Computed values

1. Sc4Ni8Pt8Zn3Au (Fmm2, No. 42): DFT-HSE06 density of states within about 0.4 eV of the Fermi energy 0.396 states/eV per atom
2. K2NiF4-type Sr2VO4, platinum substitutional on vanadium, 1 in every 5 substituted: DFT-HSE06 density of states within about 0.4 eV of the Fermi energy 0.000 states/eV per atom, net magnetic moment of the simulation cell (spin only) 4 Bohr magnetons, largest local spin magnetic moment μ_spin 0.805 Bohr magnetons
3. TiPtSi2 (Pmn2_1, No. 31), germanium substitutional on silicon (next to 4 Pt, 3 Si and 3 Ti), 1 in every 16 substituted: r²SCAN+D3(BJ)-ATM density of states within about 0.4 eV of the Fermi energy 0.438 states/eV per atom
4. ScTiHf2Pd12 (I4/mmm, No. 139): vdW-DF2 density of states within about 0.4 eV of the Fermi energy 0.186 states/eV per atom
5. nickel cobalt oxide (I4_1/amd, No. 141), gold substitutional on nickel, 1 in every 4 substituted: BEEF-vdW density of states within about 0.4 eV of the Fermi energy 0.550 states/eV per atom, near-E_F spin polarization -54.71 %, net magnetic moment of the simulation cell (spin only) 6.997 Bohr magnetons, largest local spin magnetic moment μ_spin 1.373 Bohr magnetons
6. Mg5Y6Bi (Immm, No. 71), neutral magnesium vacancy (site 2 of 3), 24-site supercell: optB88-vdW density of states within about 0.4 eV of the Fermi energy 0.974 states/eV per atom
7. Ga4Al4N7As (Cm): DFT-r2SCAN density of states within about 0.4 eV of the Fermi energy 0.032 states/eV per atom
8. CoPtNi6 (P4/mmm, No. 123), neutral platinum vacancy, 32-site supercell: DFT-PBEsol density of states within about 0.4 eV of the Fermi energy 1.390 states/eV per atom, near-E_F spin polarization -63.26 %, net magnetic moment of the simulation cell (spin only) 23.88 Bohr magnetons, largest local spin magnetic moment μ_spin 1.881 Bohr magnetons
9. Mg2PdGa3 (P6_3/mmc, No. 194): DFT-HSE06 density of states within about 0.4 eV of the Fermi energy 0.228 states/eV per atom
10. Ta2Au (P-1, No. 2): HSE12s density of states within about 0.4 eV of the Fermi energy 0.626 states/eV per atom
11. InAl2P2Sb (P3m1, No. 156): SCAN (remark: doubtful: the average over energy may be far from the value at the Fermi level itself, and can even change the other way) density of states within about 0.4 eV of the Fermi energy 0.119 states/eV per atom
12. HfZrNb2N4 (C2/m), F substituting for N (next to 2 Hf, 3 Nb and 1 Zr), 4.17% F: DFT-PBEsol density of states within about 0.4 eV of the Fermi energy 0.307 states/eV per atom
13. InSnSb (P3m1, No. 156), gallium substitutional on tin, 16.7% Ga doping: DFT-PBEsol density of states within about 0.4 eV of the Fermi energy 0.411 states/eV per atom
14. Zr6ZnN (P-1, No. 2), bismuth substitutional on zirconium (13-fold site), 1 in every 18 substituted: DFT-PBEsol density of states within about 0.4 eV of the Fermi energy 0.818 states/eV per atom
15. Sc2Ag3 (I4/mmm, No. 139): optB88-vdW density of states within about 0.4 eV of the Fermi energy 0.742 states/eV per atom
16. YTaAl (P4/nmm), neutral Y vacancy, 24-atom cell: r²SCAN+SOC density of states within about 0.4 eV of the Fermi energy 0.831 states/eV per atom